r2SCAN meta-GGA predicts that Sc substituting for Co in Fe2CoGe (F-43m) (1 in 8) has a DOS within ~0.4 eV of EF of 0.609 states/eV per atom, a spin polarisation near the Fermi level of -38.47 %, a net magnetic moment of the simulation cell (spin only) of 46.38 Bohr magnetons and a maximum site-projected spin moment of 2.912 Bohr magnetons.
DFT (PBEsol) gives a (001) slab of TiNbCN (C2/m) (15.5 Å film) a DOS within ~0.2 eV of EF of 0.403 states/eV per atom.
optB88-vdW gives a (001)-oriented film of Pt2SnBi (about 15 Å thick ({10-10} on the underlying hexagonal axes)) an electron work function of 4.2 eV.
DFT (PBEsol) predicts that a (100) slab of Fr5AuBr4 (I4/mmm) (7.8 Å film) has an ionization potential (IP) of 4.2 eV.
r2SCAN meta-GGA predicts that Li2HgSiSe4 (I-42m) has a hole conductivity effective mass (directional harmonic mean) of 1.314 mₑ.
HSE06 hybrid DFT predicts that neutral Ti_{Nb} in Zr2Ti3NbN6 (P3m1) (48-atom cell) (remark: doubtful: the cells may differ in a second way, such as a distortion that only some of them made, so their differences needn't come from the stated change) has a DOS within ~0.4 eV of EF of 0.314 states/eV per atom.
r2SCAN+D3(BJ) predicts that Cu substituting for Ag (site 1 of 2) in Ag2HgBr2I2 (C2) (1 in 10) has a substitution energy E_sub of 0.2 eV.
vdW-DF3-opt2 predicts that neutral Au_{Sb} in Au2Ga2Sb (P6_3/mmc) (30-atom cell, from the pure elements) (remark: doubtful: it includes the strain energy of another functional's geometry) has an E_form of 0.1 eV.
HSE06 hybrid DFT gives a (010) slab of lutetium(III) telluride (Lu2Te3) (Fddd) (11.9 Å film) a calculated lowest direct bandgap of 1.566 eV.
r2SCAN meta-GGA gives the (001) surface of ZrMoSi (Pnma) (4.1 Å film) a DOS within ~0.2 eV of EF of 1.008 states/eV per atom.
optB88-vdW predicts that Cd_{Mg} (next to 4 Mg and 4 Zr) in Mg2ZrRh (F-43m) (1 in 16) has a DOS within ~0.4 eV of EF of 0.826 states/eV per atom.
DFT (PBEsol) gives HgZn4S2Se3 (Cm) a cell volume per atom of 22 A^3/atom.
r2SCAN meta-GGA gives a (001) slab of K2Pd3Te4 (Fmmm) (13.5 Å film) an ionization potential (IP) of 3.7 eV.
PET-OMat-S (machine-learned potential) predicts that Cu_{Rh} in Mg2RhAu (Fm-3m) (1 in 8) has a substitution energy E_sub of 0.8 eV.
OFR2 gives Zn_{Si} (4-fold site) in IrNiSi4 (R-3m) (1 in 16) (remark: doubtful: it includes the strain energy of another functional's geometry) a substitution energy E_sub of 0.4 eV.
vdW-DF2 gives a (100) slab of K2CdSnS4 (I-4) (10.9 Å film) an electron affinity of 4.3 eV.
r2SCAN+SOC gives a (110) slab of YZrZn2 (P4/mmm) (7.2 Å film) an electron work function of 3.7 eV.
r2SCAN meta-GGA gives Ga substituting for Sn (site 1 of 2) in Pd12CuSn3 (P4/mmm) (1 in 6) a cell length a of 3.981 Å, a c-axis length of 15.55 Å, an average distance from the impurity site to the 12 nearest atoms of 2.786 Å and an atomic volume change ΔΩ/Ω0 of -1.082 %.
DFT-LDA gives neutral Cu_{Pd} in Pd2CuIn4 (R-3m) (28-atom cell) a DOS within ~0.4 eV of EF of 0.418 states/eV per atom.
r2SCAN+rVV10 gives a (001) slab of FeTeO3F (P2_1/c) (12.3 Å film) (remark: not the ground state; doubtful: it includes the strain energy of another functional's geometry) a surface energy of 1.5 J m-2.
DFT-LDA predicts that Cu2CrS4 (P-42m) (remark: doubtful: it includes the strain energy of another functional's geometry) has an E_form of -0.4 eV per atom.
r2SCAN+SOC gives a (001) slab of La3GeS2 (Immm) (6.3 Å film) a DOS within ~0.2 eV of EF of 0.468 states/eV per atom.
r2SCAN meta-GGA gives neutral V_{Ta} (next to 1 Ni and 3 Ru) in Ta2RuNiSi2 (R3m) (24-atom cell) a net magnetic moment of the simulation cell (spin only) of 0.926 Bohr magnetons and a maximum site-projected spin moment of 0.171 Bohr magnetons.
DFT (PBEsol) predicts that MoNb2W5 (Cmcm) has a calculated energy gap of 0.0 eV.